Calculated properties

compound; space group; case; functional; remark; formation enthalpy [eV]
Hf2Ni3CuAl2; P3m1; Ni_{i}^0, 32-atom cell, from the pure elements; r²SCAN+rVV10; doubtful: it includes the strain energy of another functional's geometry; 0.12
ordered CdS0.4Se0.2Te0.4; Cm; Se_{S}^0 (site 1 of 2), 30-atom cell, from the pure elements; r²SCAN+rVV10; doubtful: it includes the strain energy of another functional's geometry; 0.13
HfZr2MoN4; P3m1; Zr_{Hf}^0, 32-atom cell, from the pure elements; r²SCAN; -; -0.12
ScCoTiSi2; C2/m; Ti_{Si}^0 (3-fold site), 30-atom cell, from the pure elements; PET-OMat-S (machine-learned potential); -; 2.00